Simulation summary

[DFT-PBEsol] SnSi5Ge6 in P3m1, +3% biaxial strain in the (0001) plane, other dimensions held: mean distance to the nearest neighbour = 2.450 Å, shortest distance from Sn to its first shell of neighbours = 2.579 Å, longest distance from Sn to its first shell of neighbours = 2.665 Å
[DFT-r2SCAN] Hf2SnS3Se3, sheet, -3% biaxial strain in its plane: mean distance to the nearest neighbour = 2.564 Å, height between the outermost atoms = 3.451 Å, shortest distance from Hf to its first shell of neighbours = 2.501 Å, longest distance from Hf to its first shell of neighbours = 2.648 Å
[DFT-PBE] orthorhombic ZrTi2Si2Ge in Cmmm, +1.5% strain along [100], no Poisson relaxation: mean distance to the nearest neighbour = 2.648 Å, shortest distance from Si to its first shell of neighbours = 2.603 Å, longest distance from Si to its first shell of neighbours = 3.050 Å
[rev-vdW-DF2] trigonal Hg3In2S6 in P3m1, +3% strain along [11-20], no Poisson relaxation: mean distance to the nearest neighbour = 2.562 Å, shortest distance from S to its first shell of neighbours = 2.504 Å, longest distance from S to its first shell of neighbours = 2.787 Å
[DFT-PBEsol] molybdenum(IV) telluride, ultrathin sheet: mean distance to the nearest neighbour = 2.701 Å, height between the outermost atoms = 3.603 Å, lattice constant a = 3.485 Å, mean distance from the Te site to its 3 nearest neighbours = 2.701 Å
[DFT-PBEsol] monoclinic TaNbO5 in P2/m, -1.5% biaxial (010) strain at constant perpendicular cell length: mean distance to the nearest neighbour = 1.938 Å, shortest distance from Ta to its first shell of neighbours = 1.917 Å, longest distance from Ta to its first shell of neighbours = 2.033 Å
[PBE+D3(BJ)] rhombohedral SnBi2S6 in R3, +2% biaxial (0001) strain at constant perpendicular cell length: mean distance to the nearest neighbour = 2.627 Å, shortest distance from S to its first shell of neighbours = 2.550 Å, longest distance from S to its first shell of neighbours = 2.813 Å
[rev-vdW-DF2] trigonal GeBi3SbTe7 in P3m1, +3% biaxial (0001) strain at constant perpendicular cell length: mean distance to the nearest neighbour = 3.111 Å, shortest distance from Ge to its first shell of neighbours = 3.068 Å, longest distance from Ge to its first shell of neighbours = 3.079 Å
[DFT-PBEsol] tetragonal In4Se in P-421c, at the lattice parameters of In4S: mean distance to the nearest neighbour = 2.949 Å, mean distance from the Se site to its 8 nearest neighbours = 2.951 Å
[DFT-PBEsol] orthorhombic VIrSi2 in Pmc21, at the lattice parameters of TiIrSi2: mean distance to the nearest neighbour = 2.383 Å, mean distance from the V site to its 7 nearest neighbours = 2.564 Å
[DFT (LDA)] eskolaite (chromic oxide), +3.6% [11-20]/[1-100] shear strain: mean distance to the nearest neighbour = 1.901 Å, shortest distance from Cr to its first shell of neighbours = 1.896 Å, longest distance from Cr to its first shell of neighbours = 1.980 Å
[DFT-PBEsol] KLaTi2O6 in Pmm2, +1.8% shear strain between [001] and [010]: mean distance to the nearest neighbour = 2.086 Å, shortest distance from O to its first shell of neighbours = 1.903 Å, longest distance from O to its first shell of neighbours = 2.000 Å